Simulation summary

anatase TiO2 (I41/amd, no. 141), point defect Mn_Ti, net spin 3 μB at charge 0 and 4 μB at charge -1 by HSE06 + one-dimensional multiphonon theory (remark: the host also self-traps holes; other routes probably dominate; such values missed their lab check badly, and real capture can be far faster) -> direct multiphonon capture cross-section at 300 K (hole capture at charge -1) 1.3e-19 cm², direct multiphonon capture cross-section at 150 K (hole capture at charge -1) 1.2e-19 cm², direct multiphonon capture cross-section at 450 K (hole capture at charge -1) 2.3e-19 cm², direct multiphonon capture coefficient at 300 K (hole capture at charge -1) 1.2e-12 cm³/s, activation energy of the capture cross-section near 300 K (hole capture at charge -1) 0.03 eV
alpha-quartz SiO2, Zr_Si-Li_i complex, net spin 0 μB at charge +1 and 1 μB at charge 0 by r²SCAN + one-dimensional multiphonon theory with HSE06 coupling (remark: from an extrapolated curve; near or past the s-wave limit, so it only shows fast capture; depends on where the coupling is taken; such values missed their lab check badly, and real capture can be far faster) -> direct multiphonon capture cross-section at 300 K (electron capture at charge +1) 1.4e-12 cm²
monoclinic HfO2 (P21/c, no. 14), Si_Hf-W_Hf complex, net spin 0 μB at charge +2 and 1 μB at charge +1 by r²SCAN + one-dimensional multiphonon theory with HSE06 coupling (remark: from an extrapolated curve; other routes probably dominate; such values missed their lab check badly, and real capture can be far faster) -> direct multiphonon capture cross-section at 300 K (electron capture at charge +2) 5.2e-17 cm²
β-Si3N4, Si_N-H_i complex, on the N site with 3 Si neighbours at a mean 1.74 Å, net spin 0 μB at charge +2 and 1 μB at charge +1, in a metastable form at charge +2 by r²SCAN + one-dimensional multiphonon theory with HSE06 coupling (remark: one charge is never the lowest (negative U); the pair isn't bound at some charges; such values missed their lab check badly, and real capture can be far faster) -> direct multiphonon capture cross-section at 300 K (hole capture at charge +1) 4.4e-19 cm²